{"compound": "reaction Ru(EtCp)2* → Ru(cyclo[C(CHCH3)CHCHCHCH])(EtCp)* + H* on Ru(0001) precovered with 7.5 NH per nm²", "system": "1.59 nm² cell", "method": "RPBE//rev-vdW-DF2", "remark": "any barrier to entering the layer is left out", "transition-state energy relative to the gas-phase reactant [eV]": 2.42}
{"compound": "reaction MoH2Cp2* → MoH2(Cp)* + (Cp)* on Mo(110) precovered with 1.1 (Cp) per nm²", "system": "1.75 nm² cell", "method": "rev-vdW-DF2", "remark": "this method missed its lab check on clean surfaces' barriers; the barrier may be far too high, as the path may not begin at the reactant's lowest pose", "transition-state energy relative to the gas-phase reactant [eV]": -3.83}